DFT results

- clean W(110), reaction C6H5* + H2O → C6H6 + OH* at a full inhibitor layer of C6H6 (bound by C6H6 → C6H5* + ½ H2; 2.7 per nm²), 1.48 nm² supercell, gas pressure 10 Pa: transition-state theory on r2SCAN+rVV10 (remark: this method missed its lab check on layers' densities and losses) log10 of the reverse rate constant in s⁻¹ at 250 °C 8.3, Ea for desorption of the gaseous product (Arrhenius, 250 °C) 1.47 eV, log10 of the attempt frequency for desorption of the volatile product in s⁻¹ at 250 °C 17.7, log10 of the first-order rate constant for desorption of the gaseous product in s⁻¹ at 250 °C 3.6, log10 of the reactive sticking probability at 250 °C -6.0
- amorphous HfO2 surface bearing 6.7 OH groups per nm², tetrakis(dimethylamido)hafnium adsorbed on a full inhibitor layer of isopropanol (bound by iPrOH + OH* → C3H7O* + H2O; 5.0 per nm²), simulation cell cross-section 1.19 nm²: transition-state theory on r2SCAN+rVV10 (remark: not checked against measurements; one patch of a glass that a learned potential made; with estimated vibrations) log10 of the first-order rate constant for molecular desorption in s⁻¹ at 150 °C 11.6
- amorphous Ta2O5 with 4.7 OH per square nanometre, following O-H* + MoO2Br2 → O-MoO2Br* + HBr, reaction MoO2Br* + H2 → MoHO2* + HBr, 1.27 nm² supercell, gas pressure 10 Pa: transition-state theory on r2SCAN+rVV10 (remark: not checked against measurements; one patch of a glass that a learned potential made; the adsorbed and transition states count from slightly different forms of the surface; the precursor's own reaction is doubtful; the slab has a lower form) activation energy of the reaction from the adsorbed state, from the local Arrhenius slope at 250 °C 1.47 eV, log10(ν / s⁻¹) of the reaction out of the adsorbed state at 250 °C 9.9, log10(k/s⁻¹) from the adsorbed state at 250 °C -4.3
- clean Ru(0001), bis(cyclopentadienyl)dimethylhafnium adsorbed on a full inhibitor layer of butanal (bound by butanal → C4H7O* + ½ H2; 3.8 per nm²), 1.57 nm² supercell, gas pressure 10 Pa: transition-state theory on r2SCAN+rVV10 (remark: not checked against measurements; with estimated vibrations) base-10 logarithm of the equilibrium fractional coverage of the intact adsorbate at 250 °C, without reactions -7.8
- amorphous InGaZnO4 with 6.9 OH per nm², reaction O-H* + MoF6 → O-MoF5* + HF (with that O pulled off the surface in the product's settled form), 1.16 nm² cell: r2SCAN+rVV10 (remark: not checked against measurements; one patch of a glass that a learned potential made; the slab has a lower form) overall reaction energy, separated reactants to separated products (annealed surface) -0.81 eV
- TiN(111), with a full layer of O in the places of the next N, and H on one O in three, carrying the product of O-H* + Ru(dmbd)(CO)3 → O-Ru(CO)3(dmbd·H)*, reaction Ru(CO)3(dmbd·H)* + H2 → Ru(CO)2(dmbd·H)(H2)* + CO, 0.93 nm² cell: r2SCAN+rVV10 QTAIM charge of the reacting Ru atom at the transition state 0.95 e, QTAIM charge of the reacting C atom at the transition state 1.17 e
- Si0.5Ge0.5(100) with OH on each dimer's Si and H on its Ge, on alternate sides of the row, MoCl5 adsorbed on a full inhibitor layer of (dimethylamino)trimethylsilane (bound by SiMe3(NMe2) + H* → SiC3H9* + C2H7N; 3.3 per nm²), less one molecule per cell,, simulation cell cross-section 1.22 nm²: transition-state theory on r2SCAN+rVV10 (remark: not checked against measurements; an electron may have moved between the precursor and the surface; one random arrangement of the alloy; with estimated vibrations) kB T² d ln k_des/dT for molecular desorption at 400 °C 0.98 eV, log₁₀ of the Arrhenius prefactor for desorption of the intact molecule, in s⁻¹, at 400 °C 16.4, log10 of the first-order rate constant for molecular desorption in s⁻¹ at 250 °C 6.9, log10 of the first-order rate constant for molecular desorption in s⁻¹ at 400 °C 9.1, log10 of the first-order rate constant for molecular desorption in s⁻¹ at 550 °C 10.4
- amorphous SiO2 surface bearing 4.1 OH groups per nm², tricarbonyl(trimethylenemethane)ruthenium adsorbed on a full inhibitor layer of phenol (bound by phenol + OH* → C6H5O* + H2O; 4.1 per nm²), less one molecule per cell,, simulation cell cross-section 1.45 nm²: r2SCAN+rVV10 (remark: not checked against measurements; one patch of a glass that a learned potential made; the slab has a lower form) energy of molecular adsorption, with negative values meaning bound -0.63 eV
- wurtzite CoO(0001) with 5.7 bridging OH per nm² (a model of cobalt's native oxide), reaction Mo(cht)(CO)3 → C10H7MoO3* + H* (by C-H scission, and then H2O leaves to the gas, taking the surface's OH with it; Mo(cht)(CO)3 = tricarbonyl(cycloheptatriene)molybdenum), 1.40 nm² cell: HSE06-D3(BJ)//r2SCAN+rVV10 (remark: r2SCAN+rVV10 missed its lab check on barriers; a lower path may exist) transition-state energy relative to the separated reactants 0.30 eV
- β-Si3N4(0001) with 6.0 OH and 6.0 NH per nm², carrying the product of O-H* + Mo(C6H6)2 → O-Mo(C6H6)(C6H6·H)*, H2 adsorbed, 1.50 nm² cell: optB88-vdW//r2SCAN+rVV10 (remark: not checked against measurements; the slab has a lower form) energy of molecular adsorption, with negative values meaning bound -0.11 eV
- clean Cu(111), bis(1-dimethylamino-2-propoxo)copper adsorbed, simulation cell cross-section 1.48 nm²: transition-state theory on optB88-vdW//r2SCAN+rVV10 (remark: not checked against measurements; a lower, reacted state exists) kB T² d ln k_des/dT for molecular desorption at 250 °C 2.41 eV, log10 of the first-order rate constant for molecular desorption in s⁻¹ at 150 °C -10.3, log10 of the first-order rate constant for molecular desorption in s⁻¹ at 250 °C -4.7, log10 of the first-order rate constant for molecular desorption in s⁻¹ at 350 °C -1.0, log10 of the first-order rate constant for molecular desorption in s⁻¹ at 450 °C 1.6
- clean Mo(110), Mo(CO)6 adsorbed on a full inhibitor layer of butyltrihydroxysilane (bound by Si(nBu)(OH)3 → SiC4H11O3* + ½ H2; 5.2 per nm²), less one molecule per cell,, simulation cell cross-section 1.54 nm²: r2SCAN+rVV10 (remark: not checked against measurements; the reference layer relaxed to a lower form) energy of molecular adsorption, with negative values meaning bound -0.47 eV
- amorphous Al2O3 surface bearing 7.2 OH groups per nm², reaction C10H23OSi* + H2 → C10H24OSi + H* at a full inhibitor layer of (dimethylamino)dimethyl(octyl)silane (bound by SiMe2(nOct)(NMe2) + H* → SiC10H23* + C2H7N; 2.7 per nm²), 1.11 nm² supercell, gas pressure 10 Pa: transition-state theory on rev-vdW-DF2//r2SCAN+rVV10 (remark: r2SCAN+rVV10 missed its lab check on layers' densities and losses; crowded by its periodic images; one patch of a glass that a learned potential made; the slab has a lower form) log10 of the reverse rate constant in s⁻¹ at 250 °C 12.3, log10 of the reactive sticking probability at 250 °C -19.1
- AlN(0001), with NH2 on three in four of the top Al atoms and NH3 on the rest, carrying the product of N-H* + MoOCl4 → N-MoOCl3* + HCl, H2 adsorbed, 1.00 nm² cell: r2SCAN+rVV10 (remark: not checked against measurements; the polar slab has an unscreened field; the precursor's own reaction is doubtful) energy of molecular adsorption, with negative values meaning bound -0.11 eV
- amorphous TiO2 with 4.1 OH/nm² after O-H* + Mo(cht)(CO)3 → O-Mo(CO)3(cht·H)*, reaction Mo(CO)3(cht·H)* + H2 → MoH(CO)3* + cht·H2, 1.46 nm² supercell, gas pressure 10 Pa: transition-state theory on ωB97M-V//r2SCAN+rVV10 (remark: not checked against measurements; one patch of a glass that a learned potential made; with estimated vibrations) log10 of net reaction events per site per second at 150 °C, disregarding competing reactions -10.0, log10 of net reaction events per site per second at 250 °C, disregarding competing reactions -7.6, log10 of net reaction events per site per second at 350 °C, disregarding competing reactions -5.9, log10 of net reaction events per site per second at 450 °C, disregarding competing reactions -4.8
- hydroxylated wurtzite ZnO(0001) (5.6 bridging OH/nm²), reaction Ru(dmbd)(CO)3 → RuC9H10O3* (in which the surface's O-H bond parts; Ru(dmbd)(CO)3 = tricarbonyl(2,3-dimethylbutadiene)ruthenium), simulation cell cross-section 1.08 nm²: rev-vdW-DF2//r2SCAN+rVV10 (remark: r2SCAN+rVV10 missed its lab check on barriers; a lower, reacted state exists; the polar slab has an unscreened field) ETS − EIS, with the adsorbed state as initial state (IS) 0.56 eV